First-principles data

| Compound | Space group | Case | Theory | Result |
|---|---|---|---|---|
| orthorhombic Cd₃ZnSTe₃ | Amm2 | neutral zinc-on-cadmium antisite defect (next to 1 S and 3 Te), pure-element reservoirs, 32-atom supercell | DFT (PBEsol) | formation enthalpy -0.01 eV |
| Ca3Cu2O5 | Immm | (010) surface, 5.7 Å film | optPBE-vdW | ionization potential 4.01 eV |
| monoclinic Ta₅W₅Mo₂ | C2/m | neutral tantalum monovacancy (next to 2 Mo, 2 Ta and 4 W), 36-atom simulation cell | DFT (PBEsol) | electronic DOS in a window of about ±0.4 eV centered on the Fermi energy 0.640 states/eV per atom |
| trigonal Ni₃Cu₂Ga | P3̄m1 | (112̄0) face, 7.9 Å thick | DFT (r2SCAN) | electronic DOS in a window of about ±0.2 eV centered on the Fermi energy 0.484 states/eV per atom |